[DFT (LDA)] NaCrF6 in Fm-3m, Sr substituting for Na, 1 in 4: spin polarization around the Fermi energy = 99.50 %, net spin magnetisation per cell = 5 Bohr magnetons, maximum atom-resolved spin moment = 1.040 Bohr magnetons
[DFT-r2SCAN] ordered Cd0.5Zn0.5S(110) in Pmc2_1, #26, film thickness 3.4 Å: CBM depth below vacuum = 3.3 eV
[DFT-PBEsol] Pd2Sn3(0001) in P6_3/mmc, #194, film thickness 6.5 Å: E_surf = 0.9 J m-2
[DFT-r2SCAN] Zn3CdGe2Pb2As8 in C2: V/N = 25 Å^3/atom
[DFT-r2SCAN] Hf5Mn4Ga(110) in P4/mmm, #123, film thickness 4.5 Å: total magnetic moment per atom = 0.9 μB/atom
[r2SCAN+SOC] HfNb2Sb in Cmcm, (001) surface, 7.1 Å film (remark: doubtful: it includes the strain energy of another functional's geometry): E_surf = 1.9 J m-2
[DFT-PBEsol] Co3Ni2Si5 in P4/mmm, #123: formation energy from the elements = -0.5 eV/atom
[DFT-HSE06] Co3PtNi2(100) in C2/m, #12, film thickness 11.4 Å: DOS within ~0.2 eV of EF = 0.283 states/eV per atom, spin polarization around the Fermi energy = -21.37 %, maximum atom-resolved spin moment = 2.322 Bohr magnetons
[DFT-HSE06] PbNb2V2O11 in R-3m, #166: ρ_calc = 4.636 g cm⁻³, mean distance to the closest neighbouring atom = 1.811 Å, lattice constant a = 5.544 Å, lattice parameter c = 27.09 Å, average distance from Nb to its 6 nearest neighbors = 1.969 Å
[DFT-r2SCAN] Ti3InAl2 in P4/mmm: DOS within ~0.2 eV of EF = 0.754 states/eV per atom
[DFT-HSE06] perovskite SrIrO3(001) in Pnma, #62, film thickness 11.0 Å: calculated smallest valence-to-conduction band gap at the same k-point = 0.499 eV
[DFT-HSE06] wolframite-type FeMoO4(001), film thickness 9.8 Å: total magnetic moment per atom = 0.7 μB/atom